DFT results

According to DFT-HSE06, Si2CN4 [Aea2, no. 41] (+1.2% strain applied along the [100] axis) (remark: without LO-TO splitting) has a highest optical phonon frequency at Γ of 2357 cm-1.

At the DFT-HSE06 level, Cu5Ge [R32] (+1.6% biaxial strain in the (0001) plane) (remark: without LO-TO splitting) shows a highest optical phonon frequency at Γ of 226 cm-1.

According to PET-OMat-S (machine-learned potential), RhCuAl2 [Fm-3m] (remark: without LO-TO splitting) has a highest optical phonon frequency at Γ of 297 cm-1.

According to optB88-vdW, AgGa3As2S2 [P-4m2, no. 115] (lattice fixed to that of AgGa3As2Se2) (remark: without LO-TO splitting) has a highest optical phonon frequency at Γ of 288 cm-1.